MACE-MPA-0 (machine-learned potential) predicts that tetragonal KBa2BiO [P4/mmm, #123] has an E_f of -1.45 eV atom⁻¹.
r2SCAN predicts that Ba4SbAs [Cmcm] has an E_f of -1.06 eV atom⁻¹.
r2SCAN gives monoclinic YSc2GaN4 [Pm, #6] an E_f of -1.52 eV atom⁻¹.
PET-MAD-S 1.6 (machine-learned potential) predicts that beta-SrHN has an E_f of -0.82 eV atom⁻¹.
LDA predicts that PbCd4TeSe4 [Cm] has an E_f of -0.42 eV atom⁻¹.
r²SCAN+SOC gives orthorhombic In2B3N2Sb3 [Imm2, #44] (remark: doubtful: it includes the strain energy of another functional's geometry) an E_f of 0.47 eV atom⁻¹.
MACE-MPA-0 (machine-learned potential) gives cubic Co2AlSi [Fm-3m, #225] an E_f of -0.58 eV atom⁻¹.
rVV10 predicts that trigonal Sn3S2Se4 [P-3m1, #164] has an E_f of -0.36 eV atom⁻¹.
PBEsol predicts that hexagonal ZrTiSi [P-62m, #189] has an E_f of -0.86 eV atom⁻¹.
r2SCAN predicts that orthorhombic BaTi2N3 [Immm, #71] has an E_f of -1.58 eV atom⁻¹.
LDA predicts that orthorhombic Al3B2As5 [Imm2, #44] has an E_f of -0.18 eV atom⁻¹.
r²SCAN+rVV10 gives tetragonal PtZnSi4N4 [P42/mcm, #132] an E_f of 0.71 eV atom⁻¹.